Calculated properties

crystal	space group	system	functional	result
D88 pentatitanium trisilicide	-	substitutional ruthenium on the silicon site (Ru_{Si}), substituted fraction x = 1/12	HSE06	DOS within ~0.4 eV of EF 0.496 states/eV per atom
YbCuPbSe₃	Cmcm	neutral hydrogen in an interstitial position (Hᵢ), 36-atom supercell	GGA-PBEsol	DOS within ~0.4 eV of EF 2.281 states/eV per atom
La₄Ga₃Sn	Pmm2	substitutional germanium on the gallium site (Ge_{Ga}) (site 1 of 3), substituted fraction x = 1/12	GGA-PBEsol	DOS within ~0.4 eV of EF 0.967 states/eV per atom
D019 MoCo3	P63/mmc	W substituting for Mo, 1 in 6	r2SCAN+rVV10	DOS within ~0.4 eV of EF 0.689 states/eV per atom; spin polarization P close to the Fermi level 0.75 %; total spin magnetic moment of the cell 11.52 Bohr magnetons; max. atomic spin moment ms 0.827 Bohr magnetons
SnSi₃CGe₃	Amm2	substitutional indium on the silicon site (In_{Si}) (4-fold site), substituted fraction x = 1/12	AM05	DOS within ~0.4 eV of EF 0.262 states/eV per atom
MgZr4N5	I4/m	neutral Zr vacancy, 30-atom cell	MS0	DOS within ~0.4 eV of EF 0.176 states/eV per atom
ordered Sn₀.₃Ge₀.₃Si₀.₄	Cm	neutral germanium vacancy (V_{Ge}) (next to 1 Ge, 1 Si and 2 Sn), 30-atom supercell	GGA-PBEsol	DOS within ~0.4 eV of EF 0.233 states/eV per atom
NbIr	P4/mmm	Ti substituting for Nb, 1 in 16	r²SCAN	DOS within ~0.4 eV of EF 0.805 states/eV per atom